r²SCAN+rVV10 predicts that the (113) surface plane of lithium strontium germanide (Li2Sr3Ge3) (space group Cmcm, No. 63) (remark: perhaps lowered by a distortion) has a surface energy of 0.83 J m-2.
r2SCAN predicts that L12 Pd3Sn (221) has a surface energy of 1.42 J m-2.
r2SCAN predicts that the (211) surface plane of protactinium cobalt germanide (PaCoGe) (space group Pnma, No. 62) (NSP calculation) has a surface energy of 1.36 J m-2.
r2SCAN predicts that AgZn2BO4 (110) (space group I-42m, No. 121) has a surface energy of 0.92 J m-2.
r²SCAN+D4 gives SiSe (010) (space group Cmc2_1, No. 36) a surface energy of 0.23 J m-2.
r2SCAN gives Y3InCN (10-10) (space group P6_3mc, No. 186) a surface energy of 1.03 J m-2.
r²SCAN+rVV10 gives the (10-12) surface plane of magnesium selenide (MgSe) (space group P6_3/mmc, No. 194) a surface energy of 0.82 J m-2.
r²SCAN+rVV10 predicts that InSi2P (100) (space group P2_1, No. 4) has a surface energy of 1.02 J m-2.
r2SCAN gives the (110) surface of ScHf2N3 (space group I4/mmm) a surface energy of 1.65 J m-2.
r2SCAN predicts that BaPbLa2Ga2O8 (301) (space group P2_1, No. 4) has a surface energy of 0.98 J m-2.
r2SCAN predicts that the (102) surface of Zn2SnSiSb4 (space group I-4) has a surface energy of 0.59 J m-2.
r2SCAN predicts that the (211) surface plane of tantalum platinum phosphide (Ta4PtP) (space group P4/mcc, No. 124) has a surface energy of 2.32 J m-2.
r²SCAN+rVV10 predicts that the (10-10) surface plane of Au2Bi3 intermetallic (space group P6_3/mmc, No. 194) (another cut of the same face) has a surface energy of 0.67 J m-2.
r²SCAN+rVV10 predicts that the (100) surface plane of magnesium mercury selenide (Mg3HgSe4) (space group P-43m, No. 215) has a surface energy of 0.62 J m-2.
r²SCAN+U gives the (11-23) surface of Sc3MoO6 (space group R-3) a surface energy of 1.45 J m-2.
r²SCAN+rVV10 predicts that the (201) surface of Cs3BiTe3 (space group P213) has a surface energy of 0.26 J m-2.